{"compound": "CaAs9", "space_group": "R-3m, No. 166", "method": "r2SCAN", "mean atomic volume [A^3/atom]": 21}
{"compound": "La3Pt", "space_group": "Pnma, No. 62", "method": "r2SCAN", "current spin polarization P (majority minus minority) [%]": 0.0, "smallest principal plasma frequency [eV]": 1.96, "intraband plasma frequency maximised over crystal directions [eV]": 2.04, "ρ × λ [10⁻¹⁶ Ω m²]": 32.5, "ρ_0λ along the optimal transport axis [10⁻¹⁶ Ω m²]": 31.3, "worst-axis ρλ product [10⁻¹⁶ Ω m²]": 34.1}
{"compound": "TiS", "space_group": "P-6m2", "method": "r2SCAN+rVV10", "calculated band gap [eV]": 0.0}
{"compound": "Sc2Fe3Si5", "space_group": "P4/mnc, No. 128", "method": "r2SCAN", "planar-surface α_s [%]": 51, "plasmonic quality factor −ε_1/ε_2 at 633 nm": 0.00, "power reflection coefficient at 633 nm [%]": 48, "reflectance difference between polarizations at 633 nm [points]": 4, "median-to-maximum ratio of the plasma frequencies along the three principal axes": 0.50}